Calculated properties

## β-Ga$_{2}$O$_{3}$, Al–Si complex ($\mathrm{Al_{Ga}}$–$\mathrm{Si_{Ga}}$), charge +1, at a 6-fold site of Ga and a 4-fold site of Ga, Cs symmetry, atom: the defect's Si, with 4 O as neighbours
r²SCAN results
single-atom (Einstein) wavenumber (stiffest axis, with all other atoms held): 649 cm-1
single-atom (Einstein) wavenumber (middle axis, with all other atoms held): 638 cm-1
single-atom (Einstein) wavenumber (softest axis, with all other atoms held): 602 cm-1

## 4H-SiC, pair made of a substitutional S impurity at the C site and a substitutional vanadium impurity at the Si site, 4H polytype, charge +1, C3v symmetry, atom: the defect's S, with 3 Si and 1 V as neighbours
r²SCAN results
single-atom (Einstein) wavenumber (stiffest axis, with all other atoms held): 407 cm-1
single-atom (Einstein) wavenumber (middle axis, with all other atoms held): 406 cm-1
single-atom (Einstein) wavenumber (softest axis, with all other atoms held): 393 cm-1

## 2H-MoS2 in P63/mmc, N on S's site next to Se on S's site, 2H polytype, at the measured lattice, charge 0, C1 symmetry, atom: the defect's N, with 3 Mo as neighbours
r²SCAN results
single-atom (Einstein) wavenumber (stiffest axis, with all other atoms held): 567 cm-1
single-atom (Einstein) wavenumber (middle axis, with all other atoms held): 547 cm-1
single-atom (Einstein) wavenumber (softest axis, with all other atoms held): 541 cm-1

## HfSiO$_{4}$ in I4$_{1}$/amd, N–P complex ($\mathrm{N_{O}}$–$\mathrm{P_{Si}}$), charge 0, Cs symmetry, atom: the defect's P, with 1 N and 3 O as neighbours
r²SCAN results
single-atom (Einstein) wavenumber (stiffest axis, with all other atoms held): 788 cm-1
single-atom (Einstein) wavenumber (middle axis, with all other atoms held): 683 cm-1
single-atom (Einstein) wavenumber (softest axis, with all other atoms held): 631 cm-1

## B1 MgO, B–F complex ($\mathrm{B_{Mg}}$–$\mathrm{F_{O}}$), charge +2, Cs symmetry, atom: the defect's F, with 5 Mg as neighbours
r²SCAN results
single-atom (Einstein) wavenumber (stiffest axis, with all other atoms held): 324 cm-1
single-atom (Einstein) wavenumber (middle axis, with all other atoms held): 300 cm-1
single-atom (Einstein) wavenumber (softest axis, with all other atoms held): 296 cm-1

## CuAu-I ordered InGaAs2 in P-4m2, Si on In's site next to Zn on Ga's site, In and Ga in alternate (001) planes (the real alloy is mostly random), charge 0, C1 symmetry, atom: the defect's Si, with 4 As as neighbours
r²SCAN results
single-atom (Einstein) wavenumber (stiffest axis, with all other atoms held): 337 cm-1
single-atom (Einstein) wavenumber (middle axis, with all other atoms held): 321 cm-1
single-atom (Einstein) wavenumber (softest axis, with all other atoms held): 320 cm-1

## Ge-I, Al–Li complex ($\mathrm{Al_{Ge}}$–$\mathrm{Li_{i}}$), at the measured lattice, charge 0, C3v symmetry, atom: the defect's Li, with 1 Al and 9 Ge as neighbours
r²SCAN results
single-atom (Einstein) wavenumber (stiffest axis, with all other atoms held): 353 cm-1
single-atom (Einstein) wavenumber (middle axis, with all other atoms held): 343 cm-1
single-atom (Einstein) wavenumber (softest axis, with all other atoms held): 341 cm-1

## ferroelectric orthorhombic HfO$_{2}$, N–H complex ($\mathrm{N_{O}}$–$\mathrm{H_{i}}$), charge +2, at a 3-fold site of O, C1 symmetry, atom: the defect's N, with 1 H, 1 O and 2 Hf as neighbours
r²SCAN results
single-atom (Einstein) wavenumber (stiffest axis, with all other atoms held): 986 cm-1
single-atom (Einstein) wavenumber (middle axis, with all other atoms held): 730 cm-1
single-atom (Einstein) wavenumber (softest axis, with all other atoms held): 612 cm-1

## m-ZrO$_{2}$, N–Ti complex ($\mathrm{N_{O}}$–$\mathrm{Ti_{Zr}}$), charge +3, at a 3-fold site of O, C1 symmetry, atom: the defect's N, with 2 O, 1 Ti and 2 Zr as neighbours
r²SCAN results
single-atom (Einstein) wavenumber (stiffest axis, with all other atoms held): 755 cm-1
single-atom (Einstein) wavenumber (middle axis, with all other atoms held): 669 cm-1
single-atom (Einstein) wavenumber (softest axis, with all other atoms held): 542 cm-1

## zinc-blende BN, substitutional C impurity at the B site, charge +1, Td symmetry, atom: the defect's C, with 4 N as neighbours
HSE06 at r²SCAN's lattice results
single-atom (Einstein) wavenumber (stiffest axis, with all other atoms held): 981 cm-1

## hexagonal La$_{2}$O$_{3}$ in P-3m1, Hf–H complex ($\mathrm{Hf_{La}}$–$\mathrm{H_{i}}$), charge +2, C1 symmetry, atom: the defect's H, with 1 O, 1 Hf and 2 La as neighbours
r²SCAN results
single-atom (Einstein) wavenumber (stiffest axis, with all other atoms held): 3076 cm-1
single-atom (Einstein) wavenumber (middle axis, with all other atoms held): 1073 cm-1
single-atom (Einstein) wavenumber (softest axis, with all other atoms held): 899 cm-1

## zinc-blende GaAs, Be–O complex ($\mathrm{Be_{Ga}}$–$\mathrm{O_{As}}$), charge 0, C3v symmetry, atom: the defect's Be, with 3 As as neighbours
r²SCAN results
single-atom (Einstein) wavenumber (stiffest axis, with all other atoms held): 542 cm-1
single-atom (Einstein) wavenumber (middle axis, with all other atoms held): 542 cm-1
single-atom (Einstein) wavenumber (softest axis, with all other atoms held): 294 cm-1

## wurtzite GaN in P6$_{3}$mc, B–P complex ($\mathrm{B_{Ga}}$–$\mathrm{P_{N}}$), charge 0, Cs symmetry, atom: the defect's B, with 3 N and 1 P as neighbours
r²SCAN results
single-atom (Einstein) wavenumber (stiffest axis, with all other atoms held): 754 cm-1
single-atom (Einstein) wavenumber (middle axis, with all other atoms held): 615 cm-1
single-atom (Einstein) wavenumber (softest axis, with all other atoms held): 600 cm-1

## wurtzite AlN in P63mc, P on Al's site, charge +2, C3v symmetry, atom: the defect's P, with 4 N as neighbours
PBEsol at r²SCAN's lattice results
single-atom (Einstein) wavenumber (stiffest axis, with all other atoms held): 585 cm-1